Simulation summary

In₃Al₄P₄As₃ [R3m], on the lattice of In3Al4P4Sb3 by HSE06 → calculated minimum vertical band gap 0.898 eV
Ba2Ga3Si [P6/mmm], -2% biaxial strain in the (11-20) plane by optPBE-vdW → calculated band gap Eg 0.00 eV
NaSnGaF₆ [P3] by HSE06 (remark: doubtful: it includes the strain energy of another functional's geometry) → E_form -2.59 eV atom⁻¹
MnPtCu₂ [I4/mmm] by HSE06 → bulk modulus B0 140 GPa
MnRh [Pm3̄m], +1.6% biaxial strain in the (110) plane by PBEsol+SOC → net spin moment 2.05 Bohr magnetons per atom
LiAsF₆ [Fm3̄m] by LDA → calculated minimum vertical band gap 5.130 eV
MnNi₅Sn₂N₂ [I4/mmm] by HSE06 (remark: doubtful: the cell and its end members may not have kept one structure) → Mn₃SnN–Ni₃SnN mixing energy (Pm3̄m endmembers as reference) -11.57 meV atom⁻¹
VN [I4/mmm], on the lattice of FeN by WC → near-Fermi-level density of states (DOS, window half-width ≈ 0.4 eV) 0.767 states/eV per atom
Sc3BiAs4O16 [P2] by PBEsol → volume per atom 11.2 Å3/atom
SnSi₃ [Pmmn], -1.5% biaxial strain in the (010) plane by HSE06 → volume per atom 22.8 Å3/atom
Pt₆SiGe₃ [C2/m], +0.8% uniaxial strain along [100] by PBEsol → near-Fermi-level density of states (DOS, window half-width ≈ 0.2 eV) 0.375 states/eV per atom, energy difference ΔE with respect to the unstrained lattice 0.457 meV atom⁻¹, tension-positive uniaxial stress 1.095 GPa
TlFeB₂O₆ [R3̄] by PBEsol+DMFT (remark: not the ground state) → maximum long-time d-shell magnetic moment in the paramagnetic phase 4.721 Bohr magnetons, largest equal-time local magnetic moment of any d shell 4.747 Bohr magnetons